compound, system, functional, remark, "ΔΔE_TS (covered − clean, each vs. gas phase) [eV]"
bond cleavage in CH3CH2OH* yielding CH2CH2OH* and H* on the (0001) facet of Ru after preadsorption of 1.9 C5H4Et per nm², 1.59 nm² surface supercell, RPBE//rev-vdW-DF2, it binds differently on the clean surface; the clean surface's cell may differ in width, 1.12
splitting of surface-bound HF into fluorine and hydrogen adatoms on the (110) face of molybdenum precovered with 11.6 carbon atoms per square nanometer, 1.12 nm² surface supercell, rev-vdW-DF2, this method missed its lab check on clean surfaces' barriers; the layer has a lower arrangement that the search missed; the surface itself rearranges; counts from the reactant's rearranged layer; the search may have missed a lower arrangement of the layer; may include a further rebuilding of the surface, 0.10
reaction Rh(cod)(Cp)* → Rh(cyclo[CH2CH2CHCHCH2CHCHCH])(Cp)* + H* on Rh(111) precovered with 5.7 NH per nm², "1.57 nm² cell, cod: 1,5-cyclooctadiene", optB88-vdW//rev-vdW-DF2, the same calculation in rev-vdW-DF2 missed its lab check on clean surfaces' barriers; it binds differently on the clean surface, 0.97
the reaction Ir(MeCp)(chd)* + O* → Ir(cyclo[CH2CHCHCHCHCH])(MeCp)* + OH* on Ir(111) precovered with 5.0 O per nm², "1.61 nm² cell, chd: 1,3-cyclohexadiene", RPBE//rev-vdW-DF2, the clean surface's cell may differ in width, 0.13
"SiH3N(CH3)2* → SiH2N(CH3)2* + H* on O-precovered, Si-terminated tetragonal MoSi2(112) (12.1 O/nm²)", 1.24 nm² surface supercell, optB88-vdW//rev-vdW-DF2, the same calculation in rev-vdW-DF2 missed its lab check on clean surfaces' barriers; the layer has a lower arrangement that the search missed; the surface itself rearranges; may include a further rebuilding of the surface; it binds differently on the clean surface, 0.64
reaction Cu(dmap)2* → Cu(CH3N(CH3)CH2C(CH3)O)(dmap)* + H* on Al-terminated θ-CuAl2(001) precovered with 5.5 CH3 per nm², "1.83 nm² cell, dmap: 1-dimethylamino-2-propoxide", optB88-vdW//rev-vdW-DF2, "the same calculation in rev-vdW-DF2 missed its lab check on clean surfaces' barriers; the surface itself rearranges; the layer rearranges into a higher form than its reference, and a lower one may exist; it binds differently on the clean surface", 1.54
reaction Al(CH3)3* → Al(CH3)2* + CH3* on Al/Ni-terminated NiAl(110) precovered with 1.2 acac per nm², "1.64 nm² cell, acac: acetylacetonate", RPBE//rev-vdW-DF2, the clean surface's cell may differ in width, 0.06